Computed values

compound; symmetry; theory; cell volume per atom [Å³ per atom]
NaLiCrO4; I-4; HSE06; 15.0